First-principles data

Q: What does derived from perturbation theory for the dielectric response (r2SCAN) give for K5HfTe3Cl3 (space group P2_1/m)?
A: The maximum principal value of the hafnium Born effective charge tensor is 10.84 e and the refractive index for light polarised along the slowest principal axis is 2.85.